DFT results

CoC6N6H3 (space group No. 162), (10-11) slab, without spin polarization
functional: r2SCAN+rVV10
remark: perhaps lowered by a distortion
surface energy: 0.4 J/m²

Sc3CoGa5 (space group Amm2), (011) surface
functional: r²SCAN
surface energy: 1.4 J/m²

V4SiN3 (space group Cmcm), (011) surface
functional: r²SCAN
surface energy: 1.5 J/m²

GaTiTaO6 (space group Pna21), (110) surface
functional: r²SCAN
surface energy: 1.4 J/m²

DyV2Fe10 (space group No. 71), (031) slab
functional: r²SCAN
surface energy: 2.3 J/m²

ordered Rb0.25Na0.75Hg (space group No. 51), (001) slab
functional: r²SCAN
surface energy: 0.3 J/m²

L12 Zr3In, (100) slab
functional: r²SCAN
surface energy: 1.7 J/m²

Cu2HgGeSe2S2 (space group No. 5), (101) slab
functional: r²SCAN
surface energy: 0.4 J/m²

TiWAu (space group No. 129), (001) slab
functional: r²SCAN
surface energy: 1.6 J/m²

KTa2Se4 (space group No. 6), (10-1) slab
functional: GGA-PBEsol
surface energy: 0.2 J/m²

Ho2Pt2Cd3 (space group No. 65), (101) slab
functional: r²SCAN
surface energy: 0.9 J/m²

NaGd4S5 (space group No. 71), (011) slab
functional: r²SCAN
surface energy: 0.8 J/m²

Na5Zr2F13 (space group No. 12), (31-1) slab
functional: r²SCAN
surface energy: 0.5 J/m²

ThCo2B2 (space group No. 139), (103) slab, without spin polarization
functional: r²SCAN
surface energy: 2.2 J/m²

ThHg6 (space group No. 123), (112) slab
functional: r²SCAN
surface energy: 0.6 J/m²

PtInGe (space group P4/nmm), (201) surface
functional: r2SCAN+rVV10
surface energy: 1.1 J/m²